Task: estimate the HSE06 result for nickel on the silicon site in orthorhombic disilicon dinitride oxide in No. 36 (charge +1, spin 5/2, about C1 symmetry, nucleus: Ni with 1 O at 1.75 Å and 3 N at 1.85 to 1.89 Å, part of the defect and with the most spin) (remark: transition-metal guests' couplings missed their lab check; much of the isotropic part may be the PAW potential's error; the orbital term is left out, and may be large).
Answer: principal ⁶¹Ni hyperfine value (smallest in size) 36.6 MHz, principal ⁶¹Ni hyperfine value (middle in size) 45.5 MHz, principal ⁶¹Ni hyperfine value (largest in size) 54.5 MHz and core-polarization part of the isotropic ⁶¹Ni hyperfine coupling 36.5 MHz